Simulation summary

When Cl on O's site next to Y on Zr's site in monoclinic ZrO2 (space group P21/c) (charge -1, spin 1/2, on the O site with 3 Zr at a mean 2.09 Å, about C1 symmetry, nucleus: Zr with 7 O at 2.06 to 2.29 Å, 3.11 Å from the atom with the most spin) is calculated with DFT-HSE06, the ∫(ρ↑ − ρ↓) dV over the atom's Voronoi cell is 0.178 electrons, the PAW-sphere s spin population of the atom is 0.013 electrons, the p-projected spin magnetization within the atom's PAW sphere is 0.001 electrons, the d contribution to the site's PAW-sphere spin magnetisation is 0.123 electrons and the f-electron spin density integrated over the atomic PAW sphere is 0.001 electrons.

We ran PBEsol ΔSCF on r2SCAN+rVV10 geometries on a C atom (bonded to H, 2 C and Ru; one of 6 alike) of intact adsorbed (benzene)(1,3-cyclohexadiene)ruthenium on Mo(110), with half a layer of O in threefold hollows (2×1) (coverage 0.89 per nm²) (remark: not checked against measurements; partly dissociated, with a bond stretched by over 18%; at best metastable, as a reacted form is lower) and found that its core-level C 1s binding-energy shift (relative to C bonded to H, 2 C and Ru in gaseous Ru(C6H6)(chd), a weighted mean over 10 such atoms, after adding the adsorbate-free surface's work function) is -0.36 eV.

When a lone Mg adatom on stepped Ag(111) at the B step (triangular microfacet) is calculated with transition-state theory on r2SCAN+rVV10 (remark: this method missed its lab check on barriers; only a scale, as the barrier is under 3 kT), the rate constant k(25 °C) per path for terrace hops is 4.7e+11 s⁻¹, the rate constant k(100 °C) per path for terrace hops is 6.3e+11 s⁻¹, the rate constant k(250 °C) per path for terrace hops is 9e+11 s⁻¹ and the rate constant k(400 °C) per path for terrace hops is 1.1e+12 s⁻¹.

When CH3CHCH2* → CH2CHCH2* + H* on the Al-terminated NiAl(100) surface is calculated with RPBE//rev-vdW-DF2, the reaction barrier measured from the adsorbed reactant is 1.06 eV and the transition-state energy relative to the gas-phase reactant is 0.06 eV.

When an In atom (bonded to 5 O at 2.03 to 2.21 Å) in amorphous In2O3 (defect-free, quenched sample 7) is calculated with HSE06 on r2SCAN geometries (remark: such values missed their lab check, which had only other elements; a learned potential made the glass), the quadrupole coupling constant C_Q of ¹¹⁵In is -205 MHz.

We ran rev-vdW-DF2 on the reaction NH3* → NH2* + H* on Rh(211) precovered with 1.7 hfac per nm² (1.78 nm² cell, hfac: hexafluoroacetylacetonate) (remark: this method missed its lab check on clean surfaces' barriers; the layer has a lower arrangement that the search missed; the search may have missed a lower arrangement of the layer) and found that its reaction barrier measured from the adsorbed reactant is 1.16 eV and its reverse reaction barrier with respect to separately adsorbed products is 1.14 eV.

When an O atom (bonded to 1 Ga and 2 Zn; 2.62 Å from the defect) at an O vacancy with one H 2.2 Å away (charge -1; as H on metal; the missing O was bonded to 2 Ga and 1 Zn; the metals nearest to the vacant site are Ga at 1.2 Å, Zn at 1.9 Å, Ga at 2.4 Å, Ga at 2.7 Å and Zn at 3.1 Å) in amorphous GaZnO_x (Ga/Zn = 2/1) is calculated with DFT-r2SCAN (remark: such values missed their lab check; a learned potential made the glass; metals trap two of the electrons), the oxygen-17 quadrupolar coupling C_Q is 6.06 MHz and the η (EFG) is 0.65.

We ran DD-r2SCAN + one-dimensional multiphonon theory with HSE06 coupling on F at the O position adjacent to a vacant O site in alpha-quartz SiO2 (spin magnetic moments of 1 and 0 μB in charge states 0 and -1, respectively, metastable in charge state -1) (remark: such values missed their lab check badly, and real capture can be far faster) and found that its direct MPE electron capture cross section at 300 K (initial charge 0) is 8.7e-18 cm².

We ran ωB97M-V/C-PCM//B3LYP-D4 on the formation of GeH3(OH) and GeCl(OH)(OGeH3)2 from HCl and Ge(OH)(OGeH3)3 in aqueous solution (un-ionized molecules at 1 M in pure water, without explicit solvation) (remark: checked against only a few measurements) and found that its reaction free energy at 25 °C is -25.7 kJ mol⁻¹.

When the wet-chemical oxidation by aqueous ClO⁻ of the Si-Si bond of SiH2-Si on a Si(100)-like edge of a 10-atom Si cage cluster passivated with H (3 additional explicit water molecules, 1 M etchant, stepwise oxidation) is calculated with ωB97M-V/C-PCM//B3LYP-D4 (remark: this method missed its lab check; the change with temperature is unreliable; only the oxidant's O transfer was searched, and its Cl transfer may be much faster), the per-bond log10 TST rate (rate in s⁻¹) for 1 M etchant at T = 80 °C is 2.7.

We ran RPBE on rescaled r2SCAN geometries on the W-N pair (W on Ru's site and interstitial N) in Ru (space group P63/mmc) (96-site supercell, 2.02 Å apart, sharing 4 host neighbours, N beside 5 Ru) (remark: not checked against measurements) and found that its binding energy E_b (positive values indicate an attractive interaction) is 0.309 eV.

When one H2O molecule in a-Hf2Si2O5N2 (lowest-energy site in one cell, centered 2.45 Å from the nearest atom of the pristine glass, shortest contact H–O 1.98 Å) is calculated with PBE0-D3(BJ) on r2SCAN+rVV10 geometries (remark: not checked against measurements; a learned potential made the glass; for the intact gas, which may also react with the glass), the energy of solution from the gas phase (negative if energetically favourable) is -1.17 eV.